According to r2SCAN+rVV10, a (0001)-oriented Bi$_{2}$Ge$_{2}$Se$_{5}$ surface [P$\bar{3}$m1] has a surface energy γ of 0.15 J m⁻².
At the r²SCAN level, the (111) surface of V3Ni [Pm-3n] shows a surface energy γ of 2.84 J m⁻².